DFT results

compound  symmetry  case  functional  remark  result
α-cristobalite SiO2(101) with 4.9 single silanols per nm²  -  band of the Si-O stretch of O bonded to Hf and Si (mixed with the Hf-O stretch of O bonded to Hf and Si; one mode per cell) at the reacting site before the step O-HfCl3* + tBuOH → O-HfCl2(OtBu)* + HCl (earlier: HfCl4 binds at O-H and loses Cl as HCl), 1.6 nm² cell  DFT-PBEsol  not checked against measurements; rough, from few k-points  IIR per cell (in-plane, x + y) 210 km/mol
diamond cubic Si  Fd-3m  Al on Si's site next to Zn on Si's site, net spin 1 μB at charge 0 and 0 μB at charge -1  DFT-HSE06  such values missed their lab check  reorganisation energy λ for q = 0, starting at the q = -1 equilibrium geometry 0.04 eV; Huang-Rhys parameter for charge state 0, from the relaxed geometry of charge state -1 1.8; effective vibrational energy ħΩ of the charge 0 state along the 0/-1 configuration coordinate 21 meV; reorganisation energy λ for q = -1, starting at the q = 0 equilibrium geometry 0.07 eV; Huang-Rhys parameter for charge state -1, from the relaxed geometry of charge state 0 2.9; effective vibrational energy ħΩ of the charge -1 state along the 0/-1 configuration coordinate 26 meV
the reaction CCO* → CO* + C* on Ir(100)  -  -  RPBE//rev-vdW-DF2  -  activation energy from the adsorbed reactant 0.60 eV
amorphous indium gallium zinc oxide with an atomic ratio of In:Ga:Zn = 5:1:3  -  O atom (bonded to 1 In and 3 Zn; 3.32 Å from the defect) at an O vacancy holding one H (charge +1; as H on metal; the missing O was bonded to 2 In and 2 Zn; nearest metals Zn at 1.8 Å, In at 2.2 Å, In at 2.2 Å, Zn at 2.9 Å and Zn at 3.5 Å)  HSE06 on r²SCAN geometries  such values missed their lab check; a learned potential made the glass  ¹⁷O QCC (C_Q) 0.71 MHz
elementary step SiH₄(ads) + I(ads) → SiH₃(ads) + HI(ads) on Si-terminated Mo₃Si(110) at a precoverage of 5.9 I nm⁻²  -  simulation cell of 1.35 nm² in the surface plane  rev-vdW-DF2  this method missed its lab check on clean surfaces' barriers; an adsorbed state may be short-lived  activation energy of the reverse reaction from the separately adsorbed products 0.66 eV
rearranged form of bare monoclinic HfO2(001), then modified (O replaced by 2 F: 5.7 per nm²)  -  recoil ejection of HfF4 from the surface, kick along the outward normal to the group HfF4 as a whole with ligands that it shared with its neighbours, which has 3 Hf-O and 3 F-Hf bonds to the surface and whose Hf lies 1.69 Å below the highest atom, 1.06 nm² cell at 0 K  RPBE on r²SCAN geometries  not checked against measurements  ΔE for removal of neutral HfF₄ to infinity (all atoms frozen) 7.81 eV
reaction Ru(dmbd)(CO)3* → Ru(CH3C(CH2)C(CH2)CH2)(CO)3* + H* on Al-terminated RuAl(100) precovered with 1.2 dmbd per nm²  -  1.61 nm² cell, dmbd: 2,3-dimethylbutadiene  harmonic transition-state theory on optB88-vdW//rev-vdW-DF2  the same calculation in rev-vdW-DF2 missed its lab check on clean surfaces' barriers; the barrier may be far too high, as the path may not begin at the reactant's lowest pose; may be too fast, as any rise to the separated fragments isn't counted  log10(k1/s⁻¹), forward step, T = 200 °C -2.3; log10(k1/s⁻¹), forward step, T = 300 °C 0.2; log10(k1/s⁻¹), forward step, T = 400 °C 2.0
Al(N(CH3)2)I adsorbed on Al/Cu-terminated η2-CuAl(001) (axes b < c < a)  -  -  rev-vdW-DF2  -  net Bader charge of the adsorbate -0.11 e; ΔΦ_ads at an area of 1.23 nm² per adsorbate 0.31 eV; largest harmonic frequency of the adsorbed species 3004 cm⁻¹
ordered Hf₀.₅Zr₀.₅O₂  Pc  (Ti_Hf–F_O) defect complex, chemically ordered alloy, most stable configuration at every charge state  DFT-r2SCAN  the supercell may bias an open shell's anisotropy; not checked against measurements  lowest eigenvalue of the elastic dipole tensor in charge state 0 (positive for lattice expansion) -4.1 eV; P2 (q = 0), elastic dipole tensor eigenvalue with P1 ≤ P2 ≤ P3 (positive for expansion) -1.2 eV; largest principal value of the elastic dipole tensor in charge state 0 (positive for lattice expansion) 0.3 eV
stibnite Sb2S3  Pnma  interstitial Pd  DD-RSH-CAM  a lower state may be missing; a charge may not be stable; a further charge may be stable; this method missed its lab check  highest stable charge state 4 e
an extra H atom in amorphous Ru37Ta37N26  -  mean over cells, no tunneling  RPBE + harmonic transition-state theory on rescaled r²SCAN geometries and vibrations  not checked against measurements; for H in metallic glasses such barriers are mostly above the measured ones; a learned potential made the glass; may be off by several orders of magnitude  log10 of the diffusion coefficient in m²/s at 25 °C -19.1; log10 of the diffusion coefficient in m²/s at 100 °C -16.5; log10 of the diffusion coefficient in m²/s at 400 °C -12.1
hydroxylated monoclinic ZrO2(-111), with 4.5 bridging OH per nm²  -  N atom (in C6H16HfN2; bonded to 2 C and Hf; accepting an H bond from O) of the adsorbed product of the step O-H* + O-Hf(NEtMe)3* → (O)2Hf(NEtMe)2* + HNEtMe (earlier: Hf(NEtMe)4 binds at O-H and loses NEtMe as HNEtMe), coverage 0.75 per nm²  HSE06 ΔSCF on r²SCAN+rVV10 geometries  its lab check passed, but had no case like this; the product may have lower forms  N 1s binding energy (referenced to the vacuum level of the adsorbate-free surface, calibrated to one measured line) 402.24 eV